Computed values

Calculations on the (001) Bi4Ti surface (space group #15) (6.8 Å thick) with r2SCAN (remark: doubtful: the cells may differ in a second way, such as a distortion that only some of them made, so their differences needn't come from the stated change) yield a density of states within about 0.2 eV of the Fermi energy of 0.405 states/eV per atom.
With HISS, we obtain for the (001) AsScSe surface (space group #62) (13.6 Å thick) (remark: doubtful: it includes the strain energy of another functional's geometry) a surface energy σ of 0.7 J/m2.
Calculations on phosphorus at the oxygen position (PO) (next to 2 Sc and 2 Y) in O4Sc2Y (space group #63) (1-in-24 replacement) with LDA (remark: doubtful: it includes the strain energy of another functional's geometry) yield a substitution energy E_sub of 6.1 eV.
Calculations on Co5Fe6Ni (space group #164) with SevenNet-l3i5 (machine-learned potential) yield a bulk modulus K of 263 GPa.
Calculations on Ga3Mo2Ta4Zn (space group #38) with PET-OMAD-S (machine-learned potential) (remark: doubtful: the cell and its end members may not have kept one structure) yield a Ta2MoGa2–Ta2MoZn2 mixing energy (P4/mbm endmembers as reference) of -11.44 meV atom⁻¹.
Calculations on a thin film exposing the (001) face of MgRhZn (film thickness ~14 Å, plane indexed on the ordered lattice, In replacing the outermost Mg atoms) with WC yield a density of states within about 0.2 eV of the Fermi energy of 0.477 states/eV per atom.
With HSEsol, we obtain for a free-standing 2D crystal of HfS6SnZr an E_vac − E_CBM of 5.7 eV.
Calculations on phosphorus at the oxygen position (PO) (next to 2 Ca and 3 Ti) in CaO4Ti2 (space group #63) (1-in-24 replacement) with HSE06 yield a substitution energy E_sub of 6.8 eV.
With r2SCAN+SOC, we obtain for Ag2Au3 (space group #139) a calculated band gap of 0.0 eV.
Calculations on a neutral Co-on-Hf antisite (next to 12 Co, 3 Hf and 1 Nb) in Hf3NbCo8 (space group R3m) (36-atom cell) with r2SCAN+rVV10 yield a density of states within about 0.4 eV of the Fermi energy of 0.945 states/eV per atom, a spin polarization around the Fermi energy of -22.92 %, a total spin magnetic moment of the cell of 28.85 Bohr magnetons and a largest on-site spin moment of 1.732 Bohr magnetons.
Calculations on PtSe8SnTi2 (space group #12) with MACE-MPA-0 (machine-learned potential) (remark: doubtful: it includes the strain energy of another functional's geometry) yield a heat of formation of -0.7 eV/atom.
With r2SCAN, we obtain for neutral gallium on the titanium site (GaTi) in L21 Fe2GaTi (32 atoms/cell) (remark: doubtful) a mean outward relaxation of the nearest neighbours around the defect of -0.071 Å and a max. displacement of host atoms of 0.071 Å.
With HSE12, we obtain for the (100) AsBa2BiHg surface (space group #36) (7.2 Å thick) a calculated minimum direct band gap of 1.332 eV.
With r2SCAN, we obtain for the (010) N2Ti2WZr surface (space group #38) (3.5 Å thick) a surface energy σ of 2.3 J/m2.
With LDA, we obtain for the (110) Ni4Si surface (space group #87) (15.3 Å thick) a density of states within about 0.2 eV of the Fermi energy of 1.185 states/eV per atom.
With r2SCAN, we obtain for Fr2PdH6 (space group Fm-3m) an electron band mass of 1.05 mₑ.
Calculations on the (11-20) CdPb2Se2Te surface (space group #164) (8.6 Å thick) with WC yield a calculated band gap of 1.1 eV.
With r2SCAN+rVV10, we obtain for the (101) IrNiSn4 surface (space group #123) (10.9 Å thick) a calculated band gap of 0.0 eV.
Calculations on the (11-20) Al3CuY2 surface (space group #156) (4.4 Å thick) with r2SCAN yield a mean nearest-neighbor separation of 2.645 Å, a slab thickness between the outermost nuclei of 3.280 Å and a smallest interatomic separation of 2.416 Å.
Calculations on the (10-10) Au2CuSr surface (space group #166) (3.8 Å thick) with r2SCAN+SOC (remark: doubtful: it includes the strain energy of another functional's geometry) yield a surface energy σ of 1.1 J/m2.
With BEEF-vdW, we obtain for the (10-10) GeHfNi surface (space group #186) (14.0 Å thick) (remark: doubtful: it includes the strain energy of another functional's geometry) a surface energy σ of 2.1 J/m2.
Calculations on the (100) GeNiTa surface (space group #62) (9.3 Å thick) with N12 (remark: doubtful: it includes the strain energy of another functional's geometry) yield a surface energy σ of 3.0 J/m2.
Calculations on the (001) BiInS3 surface (space group #62) (6.5 Å thick) with HISS yield an ionisation energy of 6.8 eV.
With HSE06, we obtain for a thin film exposing the (100) face of AuCaGa2Pd (film thickness ~8 Å, plane indexed on the ordered lattice, Ag replacing the outermost Au atoms) a calculated band gap of 0.0 eV.
Calculations on the (100) surface of V5Ru2Fe (space group I4/mmm) (10.3 Å film) with HISS (remark: doubtful: it includes the strain energy of another functional's geometry) yield a surface energy σ of 3.3 J/m2.
With PBEsol, we obtain for platinum at the nickel position (PtNi) in Au2NiSc3 (space group #123) (1-in-4 replacement) a substitution energy E_sub of -1.5 eV.
Calculations on chalcopyrite cadmium germanium arsenide with optB86b-vdW (remark: doubtful: the k-points may have missed a band edge, or a crossing of bands) yield a calculated widest DOS gap near the Fermi level E_F of 0.234 eV and a calculated ε(lowest unoccupied) − ε(highest occupied) of 0.234 eV. Experiment gives it a band gap of 0.53 eV (chalcopyrite, 298 K).
Calculations on the (101) Al4Rh5Zr surface (space group #123) (8.7 Å thick) with r2SCAN yield a work function Φ of 3.9 eV.
With SevenNet-l3i5+D3(BJ) (machine-learned potential), we obtain for ordered K0.5Li0.5TaO3 (space group #146) a highest zone-center phonon frequency of the computed cell of 926.0 cm^-1.
With r2SCAN+D3(BJ), we obtain for indium at the silicon position (InSi) in BiSe3Si (space group #148) (1-in-6 replacement) a unit-cell edge length a of 6.827 Å, a c-axis length of 20.45 Å, an average of the 4 shortest interatomic distances from the doping site of 2.581 Å and a relative change in volume per atom of 0.713 %.
Calculations on Ca5Ir3O3S9 (space group #189) with PBEsol (remark: doubtful: the cell and its end members may not have kept one structure) yield a Ca5Ir3O12–Ca5Ir3S12 mixing energy (P-62m endmembers as reference) of 189.9 meV atom⁻¹.
With r2SCAN+rVV10, we obtain for the (010) Br10NiY6 surface (space group #2) (8.1 Å thick) an ionisation energy of 4.0 eV.